Simulation summary

According to r²SCAN, against HSE06's band edges, O on S's site in Li3PaS4 in P2/c has a photon energy ħω_max at the maximum of the defect emission band of 2.07 eV and a classical capture barrier of 2.03 eV.

According to r²SCAN+rVV10, against HSE06's band edges, a carbon dopant on an oxygen site in β-V2O5 has a photon energy ħω_max at the maximum of the defect emission band of 0.83 eV and a classical capture barrier of 0.14 eV.